Simulation summary

RPBE run on a single Co adatom on Mo(110) with Pb in a quarter of its top layer (remark: not checked against measurements; a lower route may have been missed; the adatom is metastable, as it's lower once it enters or rearranges the surface; the added element's arrangement is assumed) finished: ΔE_hop, easy direction = 1.068 eV